Computed values

## monoclinic HfO2 (P21/c), Ru at an interstitial site (Ru_i), charge +2, spin 1, about Ci symmetry, nucleus: O with 4 Hf at 2.18 to 2.29 Å, 2.64 Å from the atom with the most spin, mean of 2 alike
HSE06 results
remark: the ground state is unsure
principal component of A(¹⁷O) with the smallest absolute value: -16.4 MHz
intermediate-magnitude principal value of the ¹⁷O hyperfine tensor: -16.6 MHz
oxygen-17 hyperfine interaction tensor eigenvalue farthest from zero: -31.6 MHz
core correction A1c to the ¹⁷O Fermi-contact hyperfine coupling: 3.82 MHz

## amorphous Al2O3 with 7.2 OH/nm², reaction InMe3 → InC2H6* + CH3* (InMe3 = trimethylindium), 1.11 nm² cell, gas at 10 Pa
transition-state theory on rev-vdW-DF2//r2SCAN+rVV10 results
remark: this method missed its lab check on sticking probabilities; includes a surface proton's move; one patch of a glass that a learned potential made; the product can fall back, so it assumes a further step that takes 1 s; the slab has a lower form
log10(net TOF / s⁻¹) at 150 °C, without competing reactions: -2.4
log10(net TOF / s⁻¹) at 250 °C, without competing reactions: -4.9
log10(net TOF / s⁻¹) at 350 °C, without competing reactions: -6.6
log10(net TOF / s⁻¹) at 450 °C, without competing reactions: -7.8

## amorphous InGaZnO_x (In/Ga/Zn molar ratio 3/1/1), Ga atom (bonded to 5 O at 1.86 to 2.13 Å), defect-free, quenched sample 1
r²SCAN results
remark: such values missed their lab check; a learned potential made the glass
gallium-71 quadrupolar coupling C_Q: 11.7 MHz
ηQ: 0.75

## InN (P63mc), shear displacement of 1/3[-12-10] across the (10-10) slip plane, between atomic planes 2.05 Å apart, with 10×10²⁰ free holes per cm³
LDA on r2SCAN geometries results
remark: not checked against measurements
unstable SFE with out-of-plane relaxation only: 1468 mJ/m²

## electron-induced heterolytic cleavage CH2FBr → CH2F⁺ + Br⁻ in the gas phase
CCSD(T)//ωB97X-D3(BJ) results
remark: not checked against measurements
thermochemical reaction threshold ΔE(0 K): 8.63 eV

## a-InGaO (In:Ga = 1:1), In atom (bonded to 6 O at 2.07 to 2.52 Å), defect-free, quenched sample 2
r²SCAN results
remark: such values missed their lab check, which had only other elements; a learned potential made the glass
¹¹⁵In nuclear quadrupole coupling constant (C_Q): 150 MHz
ηQ: 0.09

## a single Ag adatom at a close-packed step of Ag(100)
RPBE results
adatom energy at the step bottom relative to the terrace: -0.166 eV

## Ru (0001), bare, reaction AlMe3 → AlMe2* + Me* (AlMe3 = trimethylaluminium) at a full inhibitor layer of bis(dimethylamino)dimethylsilane (bound by SiMe2(NMe2)2 → SiC6H17N2* + ½ H2; 1.9 per nm²), less one molecule per cell,, 1.57 nm² cell
r2SCAN+rVV10 results
remark: not checked against measurements
reaction energy to the adsorbed products, relative to the separated reactants: -2.43 eV

## an extra O atom in amorphous Ti42Si8N50, in one cell, at the most stable site, with nearby atoms Ti 1.97, Ti 2.01, Ti 2.14, Ti 2.20 Å away, without zero-point energy
PBEsol on rescaled r2SCAN geometries results
remark: not checked against measurements; a learned potential made the glass
solution energy per atom at the most stable site relative to triplet O2 gas: -4.42 eV

## polar o-phase (Pca21) ZrO2 (101) film with 12 layers of metal ions and vacuum on both sides, polar axis c, with 3 H2O taken up on each face and 1 × (H⁺ taken off on the positive face and H⁺ added on the negative face) per 37 Å² cell
r2SCAN+rVV10 results
remark: not checked against measurements
percent change in the distance between cation planes 1 and 2 with respect to the bulk (counting from the positively polarized surface): -9.6 %
percent change in the distance between cation planes 2 and 3 with respect to the bulk (counting from the positively polarized surface): 4.5 %
percent change in the distance between cation planes 3 and 4 with respect to the bulk (counting from the positively polarized surface): -2.1 %
percent change in the distance between cation planes 4 and 5 with respect to the bulk (counting from the positively polarized surface): 0.3 %
percent change in the distance between cation planes 5 and 6 with respect to the bulk (counting from the positively polarized surface): -0.2 %
percent change in the distance between cation planes 6 and 7 with respect to the bulk (counting from the positively polarized surface): -0.1 %

## initially bare diamond(100), with symmetric dimers (2×1), after adsorbing 15.8 F per nm², removal of one surface atom as CF(g), 1.01 nm² cell
HSE06//r2SCAN+rVV10 results
remark: not checked against measurements; an upper bound; r2SCAN+rVV10's magnetism here may be an artefact
lowest-energy removal cost among the sites examined, any ligands taken off the surface: 8.82 eV

## amorphous InGaZnO4 quenched at 270 K/ps, O atom (bonded to 1 In and 3 Zn; 3.31 Å from the defect) at an O vacancy holding two H (charge +2; as one H on metal and a hydroxyl; the missing O was bonded to 1 In, 1 Ga and 2 Zn; nearest metals Ga at 1.8 Å, In at 2.1 Å, Zn at 2.4 Å, Zn at 2.5 Å and In at 3.5 Å)
r²SCAN results
remark: not checked against measurements; a learned potential made the glass; without the cell's charged background, about 0.2 eV higher per unit of positive charge; with the core hole its sign may differ
initial-state O 1s core-level binding energy shift relative to the O average in the defect-free film: -0.17 eV
initial-state O 1s core-level binding energy shift relative to the same atom in the defect-free structure: 0.03 eV

## Y(EtCp)3 adsorbed on α-cristobalite SiO2(101) with 4.9 single silanols per nm², coverage 0.61 per nm², intact
r2SCAN+rVV10 results
Q_Bader(adsorbate), net: 0.05 e
E_vac(after adsorption) − E_vac(before adsorption): -0.14 eV

## W (110), bare, Mo(CO)6 adsorbed on a full inhibitor layer of trimethylamine (bound by NMe3 → C3H8N* + ½ H2; 3.4 per nm²), less one molecule per cell,, 1.48 nm² cell
transition-state theory on optB88-vdW//r2SCAN+rVV10 results
remark: not checked against measurements; with estimated vibrations
log10 of the rate coefficient for molecular desorption in s⁻¹ at 150 °C: 10.9
log10 of the rate coefficient for molecular desorption in s⁻¹ at 250 °C: 12.5

## Mo(110) with 0.9 O per nm² on its terrace, etch step *MoO + *O → MoO2(g) (the Mo is an adatom, and takes O from the terrace), 1.12 nm² cell
rev-vdW-DF2//r2SCAN+rVV10 results
remark: not checked against measurements; other bonds change too; the open-shell product is less sure
ΔE_des of the volatile product from its most stable adsorbed configuration located: 6.35 eV

## F_O defect in a-In-Ga-Zn-O with a cation ratio of In:Ga:Zn = 2:3:1, at an O site originally bonded to In at 2.05 Å, In at 2.08 Å, In at 2.11 Å
DD-PBE0 results
remark: a learned potential made the glass; not checked against measurements; one site in one model
O-vacancy filling reaction energy vs. ½F2 (q_empty = 0, q_filled = +1, EF at CBM, favorable below zero): -3.93 eV
O-vacancy filling reaction energy vs. ½F2 (q_empty = +2, q_filled = +1, EF at CBM, favorable below zero): -4.84 eV

## rearranged form of bare β-Si3N4(0001), after replacing 2 N by 3 O at 2.7 places per nm², 1.50 nm² cell
r2SCAN+rVV10 results
remark: a rebuilt layer, which a real surface needn't reach; from a provisional projection
ICOHP_avg,before of retained Si–N back bonds for surface Si that ends up bonded to 1 added O: -7.81 eV
final-state average ICOHP of the unbroken back bonds to N of surface Si atoms having 1 added O neighbours: -8.25 eV

## Σ9 CSL boundary in fcc Au (asymmetric tilt, (771)/(-5-57) planes, [1-10] axis)
r²SCAN results
remark: a lower structure may exist; may depend on the cell's size
nearest-neighbour Au–Au spacing (minimum): 2.78 Å

## single Ni atom on freestanding pristine monolayer 1T-PtS2, at the transition state for passing through
r2SCAN+rVV10 results
out-of-plane distance from the center plane of the sheet: 0.08 Å
Bader charge of Ni: 0.64 e
m_Hirshfeld(Ni): 0.77 μ_B
total spin magnetic moment: 0 μ_B
shortest Ni-S distance: 2.11 Å
shortest Ni-Pt distance: 2.28 Å

## gas-phase negative ion formation via e⁻ + GaH3(C2H4) → GaH2(C2H4)⁻ + H
r2SCAN-D4//ωB97X-D3(BJ) results
remark: not checked against measurements
thermochemical reaction threshold ΔE(0 K): 1.63 eV

## bixbyite In2O3 (Ia-3), Ir on In's site, on the 8a site with 6 O neighbours at a mean 2.18 Å
r²SCAN results
remark: a lower state may be missing; the spin is unsure
no. of unpaired e⁻ (charge +3): 3
no. of unpaired e⁻ (charge +2): 2
no. of unpaired e⁻ (charge +1): 1
no. of unpaired e⁻ (charge 0): 0.0
Ir local moment for q = +3 (PAW sphere): 1.53 μ_B
Ir local moment for q = +2 (PAW sphere): 1.20 μ_B

## Si(100)-(2×1):H with one H on each dimer atom, etch step (*Si)2(*SiH)SiH + HF(g) → (*Si)(*SiH)SiHF + *SiH (HF breaking the Si-Si back bond), 1.18 nm² cell
r2SCAN+rVV10 results
ZPVE correction to the activation barrier from the adsorbed state: -0.13 eV
ΔZPE of the transition state relative to the separated reactants: -0.08 eV
ZPE correction to E_ads before reaction: 0.05 eV
zero-point energy correction to the reaction energy, from separated reactants to product: 0.03 eV

## reaction O2* → 2 O* on Ir(111) precovered with 1.2 (MeCp) per nm², 1.61 nm² cell
RPBE//rev-vdW-DF2 results
remark: any barrier to entering the layer is left out
energy of the activated complex relative to the reactant in the gas phase: -0.82 eV

## TMIn adsorbed on the clean Cu(111) surface, coverage 1.14 per nm², intact
vdW-DF2 results
remark: the same calculation in r2SCAN+rVV10 missed its lab check; at best metastable, as a reacted form is lower in r2SCAN+rVV10
E_ads (negative for stable adsorption): -0.55 eV

## BN (F-43m), C–O defect pair (C_N–O_N), charge 0, atom: C with 4 B at 1.52 to 1.57 Å, part of the defect
PBEsol ΔSCF on r2SCAN geometries results
remark: such values missed their lab check
C 1s binding energy minus that of carbon substituting for nitrogen in charge state -1: 0.88 eV

## tetragonal (P42/nmc) ZrO2 with Y on 12.5% of the cation sites and compensating vacancies on 3.12% of the O sites, clamped to the polar phase's (111) plane at -2% biaxial strain, in its own lowest orientation, one quasi-random Zr28Y4O62 cell
r2SCAN+rVV10 results
volume per cation site: 33.62 Å³
mean in-plane stress (tensile positive): -2.7 GPa

## dissociation of TaOCl⁻ into TaO and Cl⁻ in the gas phase
ωB97M-V//ωB97X-D3(BJ) results
remark: not checked against measurements
D(0 K): 2.61 eV

## hexagonal La2O3 (P-3m1), Ce on La's site
DD-RSH-CAM results
remark: less sure for a partly filled d or f shell; r2SCAN misplaces the host's 4f levels; the host's gap may be too wide; not checked against measurements
E(+/0) - E_VBM: 3.53 eV
E_CBM - E(+/0): 2.75 eV
E(0/-) - E_VBM: 5.76 eV
E_CBM - E(0/-): 0.52 eV

## amorphous InGaZnO_x (In/Ga/Zn molar ratio 1/3/2), O atom (bonded to 1 In and 2 Ga; 3.21 Å from the defect) at an O vacancy (charge 0; the missing O was bonded to 1 In and 2 Ga; nearest metals Ga at 1.5 Å, Ga at 1.6 Å, In at 2.7 Å, Zn at 3.3 Å and In at 3.5 Å)
HSE06 on r2SCAN geometries results
remark: such values missed their lab check; a learned potential made the glass
¹⁷O quadrupole coupling constant (C_Q): 6.17 MHz

## N_O defect in a-In-Ga-Zn-O with a cation ratio of In:Ga:Zn = 2:2:1, at an O site originally bonded to Zn at 1.91 Å, In at 2.14 Å, In at 2.18 Å, In at 2.25 Å
HSE06 results
remark: a learned potential made the glass; not checked against measurements, and a related check on crystals missed; the RPA puts such levels lower in energy; one site in one model
E_CBM - E(+/-): 0.72 eV

## interstitial O in amorphous In-Ga oxide (In:Ga = 3:1), at a site where it rests at charge 0 as a peroxide ion, with O bonded to In at 2.13 Å, In at 2.32 Å, In at 2.38 Å, and O bonded to In at 2.14 Å, In at 2.15 Å, Fermi level at the conduction band minimum, against ½O2
HISS results
remark: a learned potential made the glass; not checked against measurements, and a related check on crystals missed; a single hole may be bound too weakly; one site in one model; includes a lasting rearrangement of the glass
energy required to form the defect in charge state -1: -0.05 eV

## isolated H⁰–Ge⁰ atom pair, lowest electronic state found
scalar-relativistic r2SCAN results
energy of the highest occupied orbital at an internuclear distance of 0.05 Å: -6.23 eV
energy of the highest occupied orbital at an internuclear distance of 0.07 Å: -6.20 eV
energy of the highest occupied orbital at an internuclear distance of 0.1 Å: -6.17 eV
energy of the highest occupied orbital at an internuclear distance of 0.125 Å: -6.15 eV
energy of the highest occupied orbital at an internuclear distance of 0.15 Å: -6.11 eV
energy of the highest occupied orbital at an internuclear distance of 0.2 Å: -6.06 eV